[PET-MAD-S 1.6 (machine-learned potential)] Cd2SnGeP4 [I-4], (100) surface, 11.6 Å film: surface energy = 0.80 J/m²
[r²SCAN] (101)-oriented tetragonal PdNi2Al3 surface [P4/mmm, #123], 11.1 Å film: surface energy = 2.14 J/m²
[WC] (110)-oriented cubic ScNi2Ga surface [Fm-3m, #225], 10.5 Å film (remark: doubtful: it includes the strain energy of another functional's geometry): surface energy = 1.55 J/m²
[HISS+SOC] (0001)-oriented rhombohedral Rh3Ga2Al2 surface [R-3m, #166], 13.5 Å film (remark: doubtful: it includes the strain energy of another functional's geometry): surface energy = 1.33 J/m²
[GGA-PBEsol] (0001)-oriented rhombohedral EuOF surface, 12.8 Å film: surface energy = 1.03 J/m²
[r²SCAN] (010)-oriented monoclinic Ti2HfMoC4 surface [C2/m, #12], 4.6 Å film: surface energy = 3.52 J/m²
[r²SCAN] (010)-oriented monoclinic Ag2HgGeSe3Te surface [Cm, #8], 4.2 Å film: surface energy = 0.32 J/m²
[PET-OMat-S (machine-learned potential)] (10-10)-oriented hexagonal MgCuSb surface [P63mc, #186], 15.0 Å film: surface energy = 0.80 J/m²
[HSEsol] Ca2LaIr [Pnma], (100) surface, 11.3 Å film (remark: doubtful: it includes the strain energy of another functional's geometry): surface energy = 0.91 J/m²
[LDA] (110)-oriented monoclinic Ca2Hf3O8 surface [C2/m, #12], 5.5 Å film (remark: doubtful: it includes the strain energy of another functional's geometry): surface energy = 1.38 J/m²
[GGA-PBEsol] Ga3PAs2 [Cc], (010) surface, 5.9 Å film: surface energy = 0.82 J/m²
[rev-vdW-DF2] Pd2AuSi4 [R-3m], (10-11) surface, 10.0 Å film (remark: doubtful: it includes the strain energy of another functional's geometry): surface energy = 1.05 J/m²
[HSE] Ti4Al5 [I4/mmm], (110) surface, 12.2 Å film (remark: doubtful: it includes the strain energy of another functional's geometry): surface energy = 1.97 J/m²
[PET-OMat-S (machine-learned potential)] (10-10)-oriented hexagonal Ni3Sn surface [P63/mmc, #194], 9.1 Å film: surface energy = 1.32 J/m²
[r²SCAN] perovskite LuGaO3 [Pnma], (100) surface, 11.0 Å film: surface energy = 1.52 J/m²
[HSE] (10-11)-oriented trigonal Sr2CN2F2 surface [P-3m1, #164], 9.6 Å film: surface energy = 0.35 J/m²
[GGA-PBEsol] BaSr2FeO5 [Immm], (010) surface, 8.8 Å film: surface energy = 1.35 J/m²
[HSE] (110)-oriented tetragonal TaW5Mo4 surface [P4/mmm, #123], 4.5 Å film (remark: doubtful: it includes the strain energy of another functional's geometry): surface energy = 3.36 J/m²
[SevenNet-0 (machine-learned potential)] (10-10)-oriented hexagonal La3RhNi2Sn3 surface [P-62m, #189], 19.2 Å film: surface energy = 0.82 J/m²
[r²SCAN] (11-20)-oriented trigonal LaZn2As2 surface [P-3m1, #164], 8.5 Å film: surface energy = 0.80 J/m²
[EAM (force field)] Ta3W2Mo3 [Immm], (010) surface, 6.7 Å film: surface energy = 2.24 J/m²
[GGA-PBEsol] (11-20)-oriented rhombohedral AgAl6 surface [R-3m, #166], 7.2 Å film: surface energy = 1.09 J/m²
[PET-OMat-S (machine-learned potential)] (100)-oriented orthorhombic La2Ni2Ga surface [Cmmm, #65], 5.9 Å film: surface energy = 1.01 J/m²
[SCAN+rVV10] (10-11)-oriented rhombohedral Ru6Pt surface [R-3m, #166], 9.3 Å film (remark: doubtful: it includes the strain energy of another functional's geometry): surface energy = 3.27 J/m²